DFT results

Compound; Space group; Case; Method; Remark; Result
isolated slab with 6 metal-atom layers built from bulk antipolar Pbca ZrO₂ in the (001) orientation; -; indexed on a 10.1 × 5.3 × 5.1 Å cell, bare, doped with 2 Al for Zr and 1 O vacancy per 53 Å² cell, dopants in the outermost cation layer; LDA on r²SCAN+rVV10 geometries; not checked against measurements; "energy of solution with corundum consumed and monoclinic ZrO₂ released 0.176 eV per Al; change in vacuum-level discontinuity on dopant incorporation (surface near the dopants minus remote surface) -0.03 eV"
Ga₂O₃ with an amorphous structure; -; "Ga atom (neighbours O at 1.89, 1.93, 1.96 and 2.01 Å; H at 1.66 Å; nearest metal Ga at 2.68 Å; 1.66 Å from the defect) at interstitial H (charge -1; as H on metal; nearest metals Ga at 1.7 Å, Ga at 1.9 Å, Ga at 2.8 Å, Ga at 3.2 Å and Ga at 3.3 Å)"; DFT (r2SCAN); "such values missed their lab check; a learned potential made the glass; usually not the lowest form at this charge"; "⁷¹Ga quadrupolar coupling constant C_Q -16.7 MHz; asymmetry η_Q of the quadrupole coupling tensor 0.40"
WF₆* + Zn* → WF₅* + ZnF* step on the (110) surface of W; -; -; harmonic transition-state theory on r²SCAN+rVV10//rev-vdW-DF2; "the same calculation in rev-vdW-DF2 missed its lab check on barriers; an adsorbed state has a lower form, perhaps behind a barrier; only an estimate, as no saddle converged; further bonds break past the saddle"; "log10 k_fwd (s⁻¹ per site, unit coverages) at 200 °C 11.9; log10 k_fwd (s⁻¹ per site, unit coverages) at 300 °C 11.8; log10 k_fwd (s⁻¹ per site, unit coverages) at 400 °C 11.8"
(0001)-oriented β-Si₃N₄ with 6.0 NH₂ and 6.0 NH surface species per nm²; -; band of the C-H stretch of CH bonded to two C and Ru (5 modes per cell) at the reacting site after the step N-H* + RuCp2 → N-Ru(C5H5)* + CpH, 1.5 nm² cell; HSE06-D3(BJ); the product may have lower forms; mean bond distance of the stretching bonds 1.081 Å
single Ge atom adsorbed on clean AlN(101̄0); -; -; HSE06//r²SCAN+rVV10; "the same calculation in r2SCAN+rVV10 missed its lab check on barriers; assumes that the spin changes freely along the path"; "lowest hopping diffusion barrier 0.141 eV; second-lowest directional hopping barrier for surface diffusion 1.624 eV"
V-doped β-Ga₂O₃ (C2/m, 1.67% of Ga sites substituted, 6.3×10²⁰ cm⁻³); -; periodic array of neutral dopants, site beside 6 O, at the undoped r2SCAN lattice, no spin-orbit coupling; DFT (r2SCAN); not checked against measurements; "centroid of the lowest minority-spin V d-derived conduction-band level above the VBM 4.63 eV; bottom edge of the lowest V d level (minority spin) in the CB relative to the VBM 4.55 eV; top of the lowest V d level for minority spin inside the conduction band, VBM-referenced 4.72 eV; percent occupancy of the lowest minority-spin V d resonant level in the conduction band 0.0 %; V site-projected fraction of the lowest minority-channel V d-like CB state 78 %"
aqueous oxidation of the Si-H bond of Si(SiH₃)₂F-H (a cluster model of silicon) by H₂O₂ with NH₃; -; 3 further explicit waters, etchant at 1 mol/L, its parts already together, multistep oxidation; r²SCAN-D4/SMD//B3LYP-D4; this method missed its lab check; "Gibbs free energy of the reactant complex relative to the separated reactants at 25 °C 22.7 kJ/mol; Gibbs free energy change for forming the intermediate adduct from the separated reactants at 25 °C -1.6 kJ/mol; ΔG‡ of TS2 measured from the separated reactants at 25 °C (H–O formation with Si–H and O–O scission) 16.3 kJ/mol; ΔG_PC relative to isolated reactants (T = 25 °C) -425.9 kJ/mol"
HfO₂(1̄11) (monoclinic, clean surface); -; "F atom (in F4Ta; bonded to Ta; one of 2 alike) of reacted TaF5 (split into F4Ta (on Hf and O) and F (on Hf)), coverage 0.76 per nm²"; r²SCAN ΔSCF on r²SCAN+rVV10 geometries; "its lab check passed, but had no case like this; other products may be lower"; binding energy E_b of the fluorine 1s level with respect to the vacuum level of the surface without adsorbates (calibrated to one measured line) 689.99 eV
Pmc2₁ MgZnO₂ with an F-for-O substitution level of 1.56% (6.6×10²⁰ cm⁻³); -; ordered alloy, periodic array of neutral dopants, site beside 2 Mg and 2 Zn, at the undoped r2SCAN lattice, site symmetry m, no spin-orbit coupling; LAK on r²SCAN geometries; "not checked against measurements; another form is close in energy, and other methods may prefer it"; impurity potential seen by electrons 0.78 eV from E_C at a crystal momentum transfer of 0.56 Å⁻¹ (rms matrix element × V_cell) 110 eV Å³
pristine Ni(111); -; ordered monolayer of the thiol C11H22S (R-SH → RS* + ½ H2, R = undec-10-enyl), 4.81 molecules per nm², 1 per cell; rev-vdW-DF2; not checked against measurements; "ΔE_rxn per molecule (vs uncoated surface + gas, negative if favourable) -2.45 eV; area-normalised energy of reaction between the uncoated substrate and the vapour (negative when exothermic) -11.8 eV/nm²; substrate workfunction (WF) before SAM deposition 5.36 eV"
silicon vacancy with 3 added hydrogen atoms near the interface of Si₂N₂O on silicon(001); -; 3.5 Å into the Si from interface 1; HISS; "one site in one model; one charge is only metastable; an unsure charge correction; the same calculation in HSE06 missed its lab check"; Fermi energy relative to the Si VBM at which charge states +3 and +2 are equally stable -0.15 eV
Al3Sc; Pm-3m; L12 structure, in hydrostatic tension; DFT-PBEsol; -; "stress under hydrostatic tension at 0.8% mean linear strain 2.07 GPa; stress under hydrostatic tension at 2% mean linear strain 4.82 GPa; stress under hydrostatic tension at 4% mean linear strain 8.45 GPa; stress under hydrostatic tension at 6% mean linear strain 11.1 GPa; stress under hydrostatic tension at 8% mean linear strain 12.9 GPa; stress under hydrostatic tension at 10% mean linear strain 14.1 GPa"
SiICH₃(ads) → SiCH₃(ads) + I(ads) on Si-terminated Mo₅Si₃(110); -; -; rev-vdW-DF2; this method missed its lab check; activation barrier relative to the adsorbed reactant 0.24 eV
pristine Ir(111); -; "C atom (in C2H5N; bonded to 2 H and N, and to Ir of the surface) of the adsorbed product of the step NMe2* → MeN=CH2* + H* (earlier: NMe2 is adsorbed alone), coverage 0.98 per nm²"; r²SCAN on r²SCAN+rVV10 geometries; the product may have lower forms; "Bader charge on C in the ground state 0.28 e; Q_Bader of C (final state, incl. core-hole charge) -0.71 e; adsorbate's uptake of Bader electrons in response to core ionisation (overstates the charge transfer) 0.80"
C2H4 adsorbed on Al/Ru-terminated RuAl(110); -; -; optB88-vdW//rev-vdW-DF2; the same calculation in rev-vdW-DF2 missed its lab check on binding energies; "ΔG_ads (harmonic approximation, 200 °C, 10 Pa) -0.06 eV; ΔG_ads (harmonic approximation, 300 °C, 10 Pa) 0.18 eV; ΔG_ads (harmonic approximation, 400 °C, 10 Pa) 0.43 eV"
Bi impurity at the bcc-Mo Σ11(332)[11̄0] STGB; -; most stable site, one solute atom per 0.93 nm²; DFT (r2SCAN); -; "shortest Bi–Mo interatomic distance involving the solute 2.78 Å; Bader charge on the Bi solute atom -0.27 e; Voronoi cell volume of the Bi solute 19.2 Å^3"
the intermediate in the aqueous cleavage of the Ga-O bond of GaCl2(H2O)-OGa(OH)2(H2O) (a cluster model of Ga2O3) by HF; -; "3 further explicit waters, etchant at 1 mol/L, a path on which the metal first binds the new group; at this point: with the bond whole and a new group other than water on the metal"; ωB97M-V/SMD//B3LYP-D4; -; "WBI(Ga–O_leaving) 0.52; IAO charge on the central Ga atom 1.12 e; charge of the departing O atom in the intrinsic atomic orbital basis -0.84 e; Wiberg bond order of the new Ga–F bond 0.53"
Ni₂Al₃; P3̄m1; V_Al–He complex, the lowest of the inequivalent Al sites, He next to 5 Ni and 3 Al, including the vacancy's formation, He taken from He gas, removed Al referred to the pure element; DFT (r2SCAN); "not checked against measurements; a lower form may have been missed"; "energy of solution ΔE_sol (ZPE not included) 4.80 eV; E_sol (with ZPE) 4.86 eV"
freestanding ZrO₂ membrane with (001) faces and 3 cation layers, derived from the polar oIII polymorph (Pca2_1); -; polar axis c, with 1 × (F⁻ added on the positive face and O replaced by F on the negative face) per 27 Å² cell; r²SCAN+rVV10; "not checked against measurements; the bare film is only metastable"; "formation energy per surface charge pair from the bare film and HF, with H₂O as byproduct (negative values are favorable) -4.138 eV; Δ(E_vac − E_VBM) relative to the bare film (bulk VBM, mean of the two faces) 0.00 eV"
NiAl; Pm3̄m; vacancy-assisted Ca migration, on Al's site, paired with a vacancy of Al, rich limits set by the pure elements or spontaneous vacancies, ignoring other compounds; PBEsol on r²SCAN geometries; "the same calculation in r2SCAN missed its lab check; diffusion in real samples may be far faster"; "Ni-rich activation energy for diffusion via equilibrium vacancies 2.57 eV; Al-rich activation energy for diffusion via equilibrium vacancies 3.69 eV"
Cl on O's site in amorphous In-Ga-Zn oxide (In:Ga:Zn = 1:1:2); -; at an O site originally bonded to Zn at 1.97 Å, Zn at 2.07 Å, In at 2.13 Å, In at 2.29 Å; DD-PBE0; "a learned potential made the glass; not checked against measurements; one site in one model"; Fermi level, counted upwards from the conduction band minimum, at which the ion takes two electrons and parts into a neutral O vacancy and a distant ion (charge +1) 0.13 eV
bare α-Al₂O₃ (0001) substrate; -; "Cl atom (bonded to Nb, and to Al of the surface; one of 3 alike) of intact adsorbed NbCl5, coverage 0.73 per nm²"; r²SCAN+rVV10; at best metastable, as a reacted form is lower; "length of the Cl–Nb bond 2.54 Å; Cl(adsorbate)-Al(surface) bond distance 2.22 Å; perpendicular height above the outermost heavy atom of the adsorbate-free substrate 2.4 Å"
rearranged form of bare C54-TiSi2(001), after adsorbing 15.3 Br per nm²; -; reaction HBr(g) → Br(surface) + 1/2 H2(g), 1.57 nm² cell; r²SCAN+rVV10; "not checked against measurements; a lower structure may exist; a rebuilt layer, which a real surface needn't reach; r2SCAN+rVV10's magnetism here may be an artefact"; average reaction energy from zero to this coverage -1.10 eV
Ga_i in amorphous LaAlO₃; -; charge +3, mean over cells; DFT (r2SCAN); a learned potential made the glass; "Bader charge of Ga at the migration saddle point 1.85 e; net spin moment at the transition state of migration 0.0 μB; Ga nearest-neighbor distance at the top of the migration barrier 1.79 Å; saddle-point strain energy of the amorphous network during migration 8.21 eV"